{"formula": "SrTiO3 perovskite", "case": "(111) film at +2% biaxial strain, space group Cc, pseudocubic axes a ≤ b ≤ c", "xc": "r²SCAN+rVV10", "remark": "not checked against measurements; functionals give different space groups; omits the quantum motion that keeps real SrTiO3 non-polar", "mean Ti polar displacement along the a axis [angstrom]": 0.092, "average b-axis polar displacement of titanium atoms [angstrom]": 0.075, "polar displacement parallel to c averaged over titanium sites [angstrom]": 0.073}
{"formula": "gas-phase silylation reaction AlH(CH3)2 + Si2Cl6 → Al(SiCl3)(CH3)2 + SiHCl3", "xc": "CCSD(T)//ωB97X-D3(BJ)", "remark": "not checked against measurements", "enthalpy change of the reaction at 298 K [kJ/mol]": -19.0}
{"formula": "the reaction RuCl(CO)3* + AlH3Cl* → RuHCl(CO)3* + AlH2Cl* on Al-terminated RuAl(100)", "xc": "harmonic transition-state theory on optB88-vdW//rev-vdW-DF2", "remark": "the same calculation in rev-vdW-DF2 missed its lab check on barriers; only an estimate, as no saddle converged", "log10 of the forward rate constant in s⁻¹ at 200 °C, per site at unit coverages": 3.8, "log10 of the forward rate constant in s⁻¹ at 300 °C, per site at unit coverages": 5.8, "log10 of the forward rate constant in s⁻¹ at 400 °C, per site at unit coverages": 7.2, "log10 of the reverse rate coefficient in s⁻¹ per surface site at 300 °C, for unit coverages of the reacting species": 9.5}
{"formula": "α-quartz SiO2", "sg": "P3221", "case": "P on Si's site next to a vacancy of O, net spin 0 μB at charge +3 and 1 μB at charge +2, in a metastable form at charge +3", "xc": "r²SCAN", "remark": "the pair isn't bound at some charges; an unsure charge correction; one charge would lose its carrier to a band; such values missed their lab check", "ħΩ (charge +3, +3/+2 configuration coordinate) [meV]": 32, "E_rel (q = +2, from the q = +3 geometry) [eV]": 3.17, "S (q = +2, from the q = +3 geometry)": 64, "ħΩ (charge +2, +3/+2 configuration coordinate) [meV]": 46}
{"formula": "amorphous In-Ga-Zn-O (In:Ga:Zn = 5:1:3)", "case": "O atom (bonded to 3 In and 1 Zn at 1.95 to 2.23 Å), defect-free, melt-quenched sample 2", "xc": "HSE06 on r²SCAN geometries", "remark": "such values missed their lab check; a learned potential made the glass", "¹⁷O C_Q [MHz]": 2.11}
{"formula": "bare (110) face of copper", "case": "reaction H2 → H* + H*, cell footprint 1.08 nm²", "xc": "RPBE//r²SCAN+rVV10", "remark": "not checked against measurements", "energy change of reaction from isolated reactants to adsorbed products [eV]": -0.08}
{"formula": "reaction in which water breaks the Si-F bond of aqueous Si(OH)2F-F", "case": "+3 explicit H2O, pure H2O, associative", "xc": "PBE0-D3(BJ)/SMD//B3LYP-D4", "remark": "this method missed its lab check", "ΔG_PC relative to isolated reactants (T = 25 °C) [kJ/mol]": 14.0}
{"formula": "clean Cu2O(111)", "case": "surface Cu atom (bonded to O, and to Cl of the adsorbate; 0.7 Å below the adsorbate-free surface's top heavy atom; one of 3 alike) beside the adsorbed product of the step HfCl4 → HfCl3* + Cl*, adsorption density 0.81 nm⁻²", "xc": "r²SCAN on r²SCAN+rVV10 geometries", "remark": "another termination may be more stable; the surface is metastable, as it has a lower form; the product may have lower forms", "ground-state QTAIM charge of Cu [e]": 0.51, "spread of initial-state Cu 2p3/2 binding-energy shifts over like sites (maximum minus minimum) [eV]": 0.43}
{"formula": "SiBr4 on the bare NiAl(110) surface", "case": "adsorbed without dissociation, 1.08/nm²", "xc": "r²SCAN+rVV10", "remark": "at best metastable, as a reacted form is lower in r2SCAN+rVV10", "energy cost of deforming the surface to its adsorbed geometry [eV]": 0.00, "deformation energy of the adsorbate [eV]": 0.00, "E_int between the deformed adsorbate and surface [eV]": -0.47, "non-local van der Waals contribution to the adsorption energy [eV]": -0.35, "change in zero-point vibrational energy on adsorption [eV]": 0.00, "largest harmonic wavenumber of the adsorbed species [1/cm]": 491}
{"formula": "Mo(NH3)F4* dissociation to Mo(NH3)F3* and F* on the Mo/N termination of β-Mo2N(001)", "xc": "RPBE//rev-vdW-DF2", "activation barrier relative to the adsorbed reactant [eV]": 1.05}
{"formula": "reaction Ru(PhEt)(chd)* → Ru(PhEt)* + chd* on Ru(10-15)", "case": "PhEt: ethylbenzene, chd: 1,3-cyclohexadiene", "xc": "r²SCAN+rVV10//rev-vdW-DF2", "remark": "the same calculation in rev-vdW-DF2 missed its lab check", "transition-state energy referenced to the vapour-phase reactant [eV]": -5.70}
{"formula": "TiI4(ads) → TiI3(ads) + I(ads) on TiN(100) with mixed N/Ti termination", "xc": "harmonic transition-state theory on rev-vdW-DF2", "remark": "this method missed its lab check on barriers; an adsorbed state has a lower form, perhaps behind a barrier; DFT didn't follow the whole path", "log10(k_1/s⁻¹), forward step, T = 200 °C": 11.7, "log10(k_1/s⁻¹), forward step, T = 300 °C": 11.8, "log10(k_1/s⁻¹), forward step, T = 400 °C": 11.8}